Computed values

## ferroelectric orthorhombic hafnium dioxide, yttrium-tantalum pair (YHf–TaHf), charge +1, spin 1/2, about C1 symmetry, nucleus: Hf with 7 O at 2.05 to 2.21 Å, 2.15 Å from the atom with the most spin
HSE06 results
remark: the electron may be partly the host's own; the isotropic part lacks core polarization
¹⁷⁷Hf isotropic hyperfine parameter a$_{iso}$: -20.8 MHz
dipolar ¹⁷⁷Hf hyperfine coupling constant T (A∥ = a$_{iso}$ + 2T): 0.70 MHz